## CNH2* → CNH* + H* on the Sc/Si-terminated ScSi(010) surface (lattice constants c < a < b)
harmonic transition-state theory on optB88-vdW//rev-vdW-DF2 results
remark: the same calculation in rev-vdW-DF2 missed its lab check on barriers
log10 of the backward rate constant in site⁻¹ s⁻¹ at 300 °C and unit coverages: -1.3

## wurtzite GaN with Sc on 4.17% of the cation sites, stress-free, one quasi-random Ga46Sc2N48 cell, single domain
HSE06 results
remark: the same calculation in r2SCAN+rVV10 missed its lab check
piezoelectric coefficient d33: 3.1 pm/V
piezoelectric coefficient d31: -1.5 pm/V
piezoelectric coefficient d15: -3.0 pm/V
effective piezoelectric coefficient d33,f of a clamped film along c: 2.25 pm/V

## one Pt atom on a free-standing 1H-MoTe2 monolayer with a top-bottom Te vacancy pair at the closest possible separation, at its deepest site
r²SCAN+rVV10 results
perpendicular distance from the mid-plane of the sheet: 0.00 Å
net Bader charge of Pt: -0.83 e
Hirshfeld spin moment of Pt: 0.00 μB
total magnetization: 0 μB
minimum Pt–Mo separation: 2.40 Å

## amorphous Si3N4, surface groups: 4.3 NH2/nm² + 4.3 NH/nm², inhibitor layer of acetylacetone (enol) (bound by Hacac + NH2* → C5H7O2* + NH3), 1.16 nm² cell
r²SCAN+rVV10 results
remark: this method missed its lab check on layers' densities and losses; one patch of a glass that a learned potential made; the slab has a lower form; this layer may not form
reaction energy per additional molecule on increasing the coverage from 0 to 0.9 nm⁻²: -0.43 eV
reaction energy per additional molecule on increasing the coverage from 0.9 to 1.7 nm⁻²: -0.32 eV
reaction energy per additional molecule on increasing the coverage from 1.7 to 2.6 nm⁻²: -0.39 eV
reaction energy per additional molecule on increasing the coverage from 2.6 to 3.4 nm⁻²: -0.05 eV
reaction energy per additional molecule on increasing the coverage from 3.4 to 4.3 nm⁻²: 1.88 eV

## interstitial fluorine in amorphous gallium zinc oxide (Ga:Zn = 1:2), charge -1, as a fluoride ion, with F bonded to Zn at 2.04 Å, Zn at 2.11 Å, Zn at 2.15 Å
r2SCAN results
remark: a learned potential made the glass
highest harmonic LVM wavenumber of the defect in a rigid host: 328 1/cm
Bader charge on that F atom: -0.80 e

## amorphous In-Ga-Zn-O (In:Ga:Zn = 4:2:3), Zn atom (with a share of the trapped electrons; neighbours O at 1.92, 2.01 and 2.09 Å; nearest metal In at 2.65 Å; 4.87 Å from the defect) at interstitial H (charge -1; as a hydroxyl; nearest metals In at 2.6 Å, In at 2.8 Å, Zn at 2.8 Å, In at 2.9 Å and Zn at 3.0 Å)
r2SCAN results
remark: a learned potential made the glass; it may ionize in a larger cell; metals trap two of the electrons, and in HSE06 such forms are almost never as stable as charge +1
n_s(defect) − n_s(no defect) within the same atom's sphere: 0.09

## zinc-blende GaP (space group F-43m), W on Ga's site, in its lowest form at each charge
DD-r²SCAN results
remark: not checked against measurements
(0/+1) donor level above the valence band: 1.11 eV
pressure dependence of the (+1/0) level above E_V, d(E_T − E_V)/dP: -14 meV/GPa
d(E_C − E_T)/dp, +1/0 level: -4 meV/GPa

## H at the Rh/TiN coincidence phase boundary with (111) planes facing each other and N-terminated TiN, one solute atom per 1.00 nm², matched at 16:13 surface cells, rotated by 13.9°, TiN strained by -0.4% and -0.4%
r2SCAN results
remark: not checked against measurements; an idealized interface, with no sites tried inside the TiN; the host has moments that may be an artifact
free-surface segregation energy (interstitial, bulk Rh reference, solute on the TiN fracture face, negative = binding): -1.55 eV

## alpha-Al2O3, Ru_Al center, in its lowest form at each charge
DD-r²SCAN results
remark: the supercell may bias an open shell's anisotropy; not checked against measurements
lowest eigenvalue of the elastic dipole tensor in charge state 0 (positive for lattice expansion): 10.6 eV
second-largest principal component of the elastic dipole tensor for charge state 0 (positive if the defect expands the lattice): 11.4 eV
elastic dipole tensor, max. principal value (q = 0, > 0 for expansion): 11.4 eV

## zincblende AlN with 25% In cation substitution, stress-free, one quasi-random Al36In12N48 cell
PBEsol results
remark: not checked against measurements
energy difference from the wurtzite phase, E − E_wurtzite: -59.8 meV per formula unit

## Ge (space group Fd-3m), P substituting for Ge at the (111) coherent twin boundary, charge 0, with its carrier, as in a heavily doped crystal
r²SCAN (VASP) results
relaxation volume far from the fault: 2.4 Å3

## S-substitutional Pb in freestanding ML 2H-MoS2
r²SCAN+rVV10 + spin-orbit coupling results
remark: such values missed their lab check
(-1/0) acceptor level above the valence band: 1.37 eV
(-1/0) acceptor level below the conduction band: 0.36 eV
ε(0/-1) vs. vacuum: -4.75 eV
(-2/-1) double acceptor level above the valence band: 2.36 eV
(-2/-1) double acceptor level below the conduction band: -0.63 eV
ε(-1/-2) vs. vacuum: -3.76 eV

## CaHg3 (space group P63/mmc), r2SCAN structure
HSE06 results
areal ballistic conductance for transport normal to the (0001) plane: 0.607 ×10¹⁵ S/m²
areal ballistic conductance for transport normal to the (10-10) plane: 0.549 ×10¹⁵ S/m²
areal ballistic conductance for transport normal to the (11-20) plane: 0.566 ×10¹⁵ S/m²
areal ballistic conductance for transport normal to the (10-11) plane: 0.604 ×10¹⁵ S/m²

## TiAlN2 (space group I41/amd), V_N–O complex, O next to 3 Al and 3 Ti
RPBE on rescaled r²SCAN geometries results
remark: not checked against measurements
ZPE-uncorrected E_bind(O_i–vacancy) with attraction taken as positive: 5.67 eV
O–vacancy binding energy (relative to interstitial O, positive for attraction, with r2SCAN ZPE correction): 5.68 eV

## Fe single atom + 2 V_S2 (adjacent columns) in free-standing 1H-WS2 monolayer, at the transition state for passing through
r²SCAN+rVV10 results
perpendicular distance from the mid-plane of the sheet: 0.00 Å
net Bader charge of Fe: -0.11 e
Hirshfeld spin moment of Fe: 2.00 μB
total magnetization: 2 μB
minimum Fe–W separation: 2.15 Å
E_def of the sheet: 2.79 eV

## Zr2Si (space group I4/mcm), vacancies created by randomly removing Si atoms, 6.2 per 100 lattice sites, or 19% of the Si sites
LDA on PBEsol geometries results
g(E_F), electronic density of states per atom at the Fermi level: 0.62 states/(eV atom)

## LaF3(0001), ligand transfer F* + Sn(acac)2 → acac* + SnF(acac), which hands acac to a top La atom (originally bonded to 9 F), 1.33 nm² cell
r²SCAN+rVV10 results
remark: not checked against measurements; the ligand ends on another atom
reaction energy at infinite separation of both reactants and products: -0.25 eV
energy to desorb the gaseous product: 0.92 eV

## amorphous-phase InGaZnO4, Ga atom (bonded to 5 O and 1 H; to 5 O without the defect; 1.95 Å from the defect) at an O vacancy holding one H (charge -1; as H on metal; the missing O was bonded to 2 Ga and 2 Zn; nearest metals Zn at 2.0 Å, Ga at 2.0 Å, Zn at 2.0 Å, Ga at 2.4 Å and Zn at 3.3 Å)
LAK on r²SCAN geometries results
remark: such values missed their lab check; a learned potential made the glass; metals trap two of the electrons, and in HSE06 such forms are almost never as stable as charge +1
⁷¹Ga QCC (C_Q): -18.7 MHz

## prereaction complex for gas-phase formation of Rh(CH2CHCH2)(SiH3)2(CO) from Rh(CH2CHCH2)(CO) and Si2H6 by oxidative addition (OA), singlet
PBE0-D3(BJ)//ωB97X-D3(BJ) results
remark: not checked against measurements
H(298 K) − ΣH(free reactants, 298 K): -150.3 kJ mol⁻¹

## gaseous Hf(NMe2)3(OiPr), name: tris(dimethylamido)(isopropoxo)hafnium
binary-encounter-Bethe (BEB) theory on Hartree-Fock orbitals with an ωB97M-V threshold results
remark: not checked against measurements; Hartree-Fock's electronic state may differ from DFT's
total electron-impact ionization cross section at 50 eV: 33.9 Å²
total electron-impact ionization cross section at 70 eV: 36.4 Å²
total electron-impact ionization cross section at 100 eV: 35.8 Å²
total electron-impact ionization cross section at 200 eV: 28.8 Å²
total electron-impact ionization cross section at 500 eV: 17.0 Å²
total electron-impact ionization cross section at 1000 eV: 10.3 Å²

## Σ5 (210) twin boundary in B20 CoSi
r2SCAN results
remark: not checked against measurements; r2SCAN probably overstates its magnetism
W_sep: 3.14 J/m²

## pristine TiN(100), surface Ti atom (bonded to 5 N, and to O of the adsorbate; 0.1 Å below the adsorbate-free surface's top heavy atom) beside intact adsorbed H2O2, coverage 0.86 per nm²
r²SCAN ΔSCF on r²SCAN+rVV10 geometries results
remark: its lab check passed, but had no case like this; its calibration, in a metal, may not carry over; at best metastable, as a reacted form is lower
Ti 2p3/2 XPS peak position on a Fermi-referenced binding-energy scale calibrated with one measured line: 454.83 eV

## Zr3Al4C6 (space group R-3m), r2SCAN structure
HSE06 + Boltzmann transport with a constant mean free path results
remark: the same calculation in r2SCAN missed its lab check; a component's sign depends on the scattering that is assumed; may not be converged; so anisotropic that a polycrystal's value can lie far from the mean
low-field Hall coefficient R_0 for H ∥ a at T = 295 K: 15.8 ×10⁻¹⁰ m³/C
low-field ordinary Hall coefficient R_H at 295 K for B ∥ c: 1.28 ×10⁻¹⁰ m³/C
ordinary R_H at 295 K (low-field limit, directional average, negative if electron-like): 10.9 ×10⁻¹⁰ m³/C

## slab model of the tetragonal Hf0.5Zr0.5O2 (110) surface (P42/nmc, free-standing, 8 cation layers), indexed on a 3.6 × 3.6 × 5.2 Å cell, Hf and Zr in alternate planes, with 2 × (O replaced by 2 F) on each face per 26 Å² cell
one-shot HSE06 on r²SCAN+rVV10 orbitals and geometries results
remark: not checked against measurements; it may have no barrier to the lower form; only metastable
surface energy per unit area (mean of both faces, relative to the crystal and free HF and H2O at 0 K): -1.42 J/m²
E − E_ref (ref.: bulk monoclinic P21/c with isolated HF and H2O at 0 K): -163.7 meV per cation
substitution energy per O replaced with 2 F, relative to the clean slab, with HF as reactant and H2O as by-product (negative if exothermic): -2.489 eV
change in ionization potential relative to the bare film (from the bulk VBM, averaged over both surfaces): 0.24 eV

## V_N near the Al2O3/Al0.25Ga0.75N(0001) interface, 1.5 Å into the Al0.25Ga0.75N from interface 1, the Ga face, (0001), of Al0.25Ga0.75N against Al2O3, total charge +2, reaction: H in the N vacancy → the vacancy + H on a nearby anion
HISS + transition-state theory with a kT/h prefactor results
remark: one path at one site in one model; the products have a lower arrangement; not checked against measurements
log10 k_r (s⁻¹, ZPE-corrected, T = 125 °C): 1.5
log10 k_r (s⁻¹, ZPE-corrected, T = 400 °C): 6.4

## O-precovered Rh(111) (6.0 O per nm²) with adsorbed O2, 1.01 nm² cell
RPBE//rev-vdW-DF2 results
remark: the same calculation in rev-vdW-DF2 missed its lab check on clean surfaces; an adsorbed state may be short-lived
change in adsorption energy relative to the clean surface (positive = weaker binding): 0.47 eV

## β-MgAgSb (space group P4/nmm), r2SCAN structure
r2SCAN results
areal ballistic conductance for transport normal to the (001) plane: 0.0943 ×10¹⁵ S/m²
areal ballistic conductance for transport normal to the (100) plane: 0.0993 ×10¹⁵ S/m²
areal ballistic conductance for transport normal to the (110) plane: 0.109 ×10¹⁵ S/m²
areal ballistic conductance for transport normal to the (101) plane: 0.106 ×10¹⁵ S/m²
areal ballistic conductance for transport normal to the (111) plane: 0.111 ×10¹⁵ S/m²

## O-site vacancy in 5:1 In:Zn amorphous oxide (cation atomic ratio), mean over sites
HISS results
remark: a learned potential made the glass; not checked against measurements; leaves out sites that trap nothing, so probably too deep for the whole film; some of its traps are shallow in r2SCAN, and may ionise in a larger cell
(0/+2) transition level below the conduction band: -0.29 eV
+2/0 defect level depth below the conduction band edge (positive = below E_C), after any hop to a lower-energy site in each charge state: -0.62 eV
thermodynamic +2/0 transition level measured down from the CBM, both charges on a single site: -0.05 eV

## pristine C54 TiSi2(001), surface Si atom (bonded to 2 Si and 3 Ti, and to 2 Si of the adsorbate; 0.1 Å below the adsorbate-free surface's top heavy atom) beside reacted Si2Cl6 (split into Cl2Si2 (on Si and Ti), 3 × Cl (on Ti) and Cl (on Si and Ti)), coverage 0.64 per nm²
r²SCAN on r²SCAN+rVV10 geometries results
remark: the thin slab distorts; the surface is metastable, as it has a lower form; other products may be lower
ground-state Bader charge of Si: -0.38 e
Bader atomic charge q(Si) in the core-hole final state, hole charge counted: -1.25 e

## F on O's site in amorphous Ga2O3, at an O site originally bonded to Ga at 1.82 Å, Ga at 1.91 Å, Ga at 1.95 Å
DD-PBE0 results
remark: a learned potential made the glass; not checked against measurements; one site in one model
reaction energy for filling the oxygen vacancy with ½F2 (charge state 0 → +1, Fermi level at the CBM, negative if favorable): -3.58 eV
reaction energy for filling the oxygen vacancy with ½F2 (charge state +2 → +1, Fermi level at the CBM, negative if favorable): -5.66 eV

## α-cristobalite SiO2(101) with 4.9 single Si-OH groups per nm², reaction O-H* + RuCpEt(CO)2 → O-Ru(C5H5)(CO)2* + C2H6 (first ligand exchange), 1.63 nm² cell
RPBE//r²SCAN+rVV10 results
remark: r2SCAN+rVV10 missed its lab check on barriers
E_a from the adsorbed state: 1.43 eV
transition state energy with respect to the isolated reactants: 1.70 eV
backward barrier from the adsorbed products: 1.58 eV
energetic span δE, max(E_j − E_i) with state j after state i, desorption included: 1.70 eV

## reaction Ru(C2H4)(CO)(g) → Ru(C2H4)(g) + CO(g)
r²SCAN-D4//ωB97X-D3(BJ) results
remark: not checked against measurements; a ground state's spin is unsure
0 K bond dissociation energy: 2.32 eV